Calculated properties

## Hf4CN3 [P6_3mc]
r2SCAN results
magnetic moment: 0.00 μB/atom

## GaSiAsSe [P-3m1]
DD-r2SCANH with spin-orbit coupling results
calculated bandgap energy: 1.39 eV

## AlSiCN [Pmn2_1]
HSE06 results
magnetic moment: 0.00 μB/atom

## beta-molybdenum monoboride, spin-orbit: if heavy
isotropic Eliashberg theory in r2SCAN results
isotropic Eliashberg Tc (r2SCAN, SOC-corrected where applicable): 4.3 K

## PdCs2C2 [P-3m1]
r2SCAN+rVV10 results
E_f: -0.05 eV/atom

## rock-salt lithium fluoride
r2SCAN results
high-frequency dielectric constant: 1.99
lowest optical phonon frequency ω_opt(Γ): 319 cm-1
maximum phonon frequency ω_max at Γ (with NAC): 659 cm-1
average frequency of the IR-active modes: 319 cm-1
observed: electronic permittivity 1.92 (square of refractive index)

## SnRbF3 [Pnma]
HSE06 results
calculated bandgap energy: 4.61 eV

## VCs4Se4 [P4_2/nmc], temperature: 300
r2SCAN results
r2SCAN BTE 4ph share of heat-carrying phonon scattering at room temperature: 13.0 %
phonon MFP at 50% of cumulative κL at room temperature from the Boltzmann transport equation with r2SCAN: 8.5 nm

## molybdenum(IV) telluride [R-3m], temperature: 600, bands: hse06, carriers: holes, doping: 19
strained cells' stresses (r2SCAN+rVV10) results
longitudinal elastic constant supplied to AMSET: 68 GPa

## GaSbTe [Pnma], temperature: 900, bands: hse06, carriers: holes, doping: 19
AMSET without the carriers' screening of phonons (r2SCAN's bands fitted to HSE06's, with spin-orbit coupling) results
Seebeck coefficient calculated with AMSET at 900 K and a hole concentration of 10¹⁹ cm⁻³: 398 μV K⁻¹
p-type PF_max (AMSET, 900 K): 6.7 μW/(cm K²)
AMSET best-axis power factor S²σ at optimal hole doping at 900 K: 14.9 μW/(cm K²)
p-type power factor anisotropy at 900 K (AMSET, best-axis peak over worst-axis value at the same doping): 25.6
peak p-type ZT at 900 K with an assumed lattice thermal conductivity: 0.52

## gadolinium orthoaluminate perovskite [Pnma], temperature: 300
HSE06 results
remark: without scattering by spins
largest eigenvalue of the κl tensor at room temperature (HSE06 + BTE): 10.90 W/m-K
average isotopically pure lattice thermal conductivity at room temperature (BTE, HSE06): 10.20 W/m-K
lattice thermal conductivity along the a axis at room temperature from the Boltzmann transport equation with HSE06: 10.90 W/m-K
κph,b (300 K, HSE06 BTE): 8.76 W/m-K
lattice thermal cond. κ_latt ∥ c (T = 300 K, HSE06, Boltzmann eq.): 10.64 W/m-K

## Ni3Co [P6_3/mmc], (30-31) slab
r2SCAN results
work function: 4.71 eV

## LiCu6In3Hf2O12 [P-31m]
r2SCAN results
magnetic moment: 0.00 μB/atom

## V3Ni2BiAg2O12 [I4_1/acd], (100) slab
r2SCAN+U results
remark: may be polar
specific surface energy: 0.92 J m⁻²

## AlGe8As [R3m], (20-25) slab
r2SCAN+rVV10 results
remark: may be polar
specific surface energy: 1.35 J m⁻²

## Ti5B6 [Cmmm]
r2SCAN results
percentage of the positive CTE contribution offset by negative-Grüneisen modes at room temperature (r2SCAN): 0.00 %
direction-averaged CLTE at room temperature (full QHA with r2SCAN): 5.9 10⁻⁶/K

## MgCoIn2 [P42/mnm]
PBEsol results
bulk elastic modulus: 82 GPa

## V2U2C3 [C2/m], (201) slab
r2SCAN results
work function: 3.67 eV

## Ga2SnBi2 [I4/mmm]
r2SCAN+rVV10 results
bulk elastic modulus: 55 GPa

## PtTe3 [R-3m]
r2SCAN+rVV10 results
density: 9.32 g/cm³
decomposition energy ΔEd (compound minus competing phases): 131 meV per atom
cohesive energy (E_coh): 3.60 eV/atom
density of states at the Fermi level: 0.58 per eV per atom

## CaB2C16 [Cm]
r2SCAN results
direction-averaged CLTE at room temperature (full QHA with r2SCAN): 1.8 10⁻⁶/K
percentage of the positive CTE contribution offset by negative-Grüneisen modes at room temperature (r2SCAN): 64 %

## BaPTe3 [P21/c], temperature: 300
r2SCAN results
lattice thermal conductivity κL in the c direction at room temperature from the phonon BTE with the r2SCAN functional: 0.58 W/m-K

## Al2Ca3Ge3O12 [C2]
r2SCAN results
E_f: -2.69 eV/atom

## Sn3PbO8 [P2/m]
G0W0 with spin-orbit coupling results
calculated bandgap energy: 2.22 eV

## Zn3AsP [I41/acd]
r2SCAN+rVV10 results
volume per atom: 19.0 Å³/atom

## MgIr2Ga2 [P-3m1]
r2SCAN+rVV10 results
E_f: -0.34 eV/atom

## Al2ZnGeN4 [Pmn2_1], temperature: 300
Boltzmann equation in r2SCAN results
BTE-calculated mean phonon thermal conductivity κph at room temperature using the r²SCAN functional: 72.84 W/m-K
lattice thermal conductivity along the least conductive direction at room temperature (r2SCAN): 63.6 W/m-K
highest-to-lowest directional ratio of lattice thermal conductivity κl at room temperature obtained by solving the BTE with r2SCAN force constants: 1.22
average phonon linewidth-to-frequency ratio at room temperature from the Boltzmann transport equation with r2SCAN: 0.43 %
Wigner coherence term as a fraction of the total lattice thermal conductivity at room temperature (r2SCAN, Boltzmann transport): 0.21 %

## Ga9Cu37Si6 [R3m]
r2SCAN results
width of the photon-energy interval showing hyperbolic behaviour: 0.00 eV
chroma: 4
L* colour parameter: 86
color coordinate a*: 0.00
b* (yellowness/blueness): 4
minimum principal-axis plasma energy ħω_p,min: 3.30 eV

## W15O50P2 [R-3]
r2SCAN results
E_f: -2.27 eV/atom

## HfB2O5 [P2_1/c], temperature: 300
HSE06 results
largest eigenvalue of the κl tensor at room temperature (HSE06 + BTE): 15.68 W/m-K
average isotopically pure lattice thermal conductivity at room temperature (BTE, HSE06): 13.15 W/m-K
four-phonon scattering fraction for heat-carrying phonons at room temperature (BTE, HSE06): 2.0 %
phonon mean free path at 50% cumulative lattice thermal conductivity at room temperature (BTE, HSE06): 126.6 nm
lattice thermal conductivity along the a axis at room temperature from the Boltzmann transport equation with HSE06: 13.78 W/m-K
κph,b (300 K, HSE06 BTE): 11.80 W/m-K

## Rb4Cs14O7 [P-3], wavelength: 633, thickness: 10
r2SCAN, from the optical spectrum results
plasma frequency of the Drude term: 1.77 eV

## AlBe4Ru [F-43m]
anisotropic Eliashberg theory in r2SCAN results
Tc (anisotropic Eliashberg, r2SCAN): 0.6 K